DFT results

[r2SCAN] ScPd2Au6 (space group C2/m): modulus of elasticity in shear = 39.9 GPa, modulus of elasticity in tension = 110 GPa, Poisson's ratio = 0.38, ρ_calc = 15.6 g/cm³, bulk modulus B = 151 GPa, universal anisotropy = 0.65
[r2SCAN] PtMg2BaSi (space group No. 107): modulus of elasticity in shear = 27.4 GPa, modulus of elasticity in tension = 71.2 GPa, Poisson's ratio = 0.30, ρ_calc = 5.79 g/cm³, bulk modulus B = 59.2 GPa, universal anisotropy = 0.29